Calculated properties

Sc2IrAl (space group P4/mmm, tetragonal) by r²SCAN => Sc 3d contribution to N(EF) in states per eV per Sc atom 0.42, Ir 5d contribution to N(EF) in states per eV per Ir atom 0.78, Al 3p contribution to N(EF) in states per eV per Al atom 0.15
YRhBi2 (space group I4/mmm, tetragonal) by r2SCAN+rVV10 => average Bader charge of Y 1.68 e, average Bader charge of Rh -0.86 e, average Bader charge of Bi -0.41 e
K3BeCl5 (space group I4/mcm, tetragonal) by r2SCAN+rVV10 => ΔEf -2.15 eV/atom
TiSnSe4 (space group C2/m, monoclinic) by r2SCAN+rVV10 => real permittivity ε′ at 633 nm 4.4, absorptive part ε2 of the complex permittivity for 633 nm light 9.5
Mg3PdZn2 (space group Cmmm, orthorhombic) by r²SCAN => bulk modulus 71 GPa
Ag2Mg(SeO3)2 (space group C2/m, monoclinic) by r²SCAN => mean atomic volume 13.0 Å^3/atom
TlAgHg2Cl8 (space group P-1, triclinic) by r2SCAN+rVV10 => hole effective mass at 2° from the c axis 1.0 m_0, hole effective mass at 6° from [1−10] 6.7 m_0, hole effective mass at 12° from [110] 22 m_0
C8H8BF2LiN2O4 (space group P21/m, monoclinic) by r2SCAN+rVV10 => first-order pressure coefficient of the electronic gap -30.8 meV/GPa, computed derivative of the band gap with respect to ln V 0.49 eV, computed volume deformation potential of the minimum direct band gap 0.64 eV, bulk modulus 16.1 GPa
Sr9Tl4H (space group I4/m, tetragonal) by r²SCAN => real permittivity ε′ at 633 nm -3.7, absorptive part ε2 of the complex permittivity for 633 nm light 13
SrRuO3 (space group C2221, orthorhombic), Mössbauer hyperfine parameters of 99Ru by r²SCAN => Ru Mössbauer isomer shift with respect to ruthenium metal -0.27 mm/s, nuclear quadrupole coupling constant of ruthenium 0.47 mm/s, principal EFG component Vzz at the Ru site 6.09 ×10²¹ V/m², ηQ(Ru) 0.37
AlSb (space group P42/mnm, tetragonal) by r2SCAN+rVV10 => principal EFG component Vzz at the Al site 0.58 ×10²¹ V/m², ηQ(Al) 0.25, magnitude of e²qQ/h at the Al site 2.04 MHz, maximum aluminum nuclear quadrupole resonance (NQR) frequency 0.606 MHz, principal EFG component Vzz at the Sb site 0.91 ×10²¹ V/m², ηQ(Sb) 0.10
1T-IrTe2 by r2SCAN+rVV10 => real permittivity ε′ at 633 nm 3.2, absorptive part ε2 of the complex permittivity for 633 nm light 13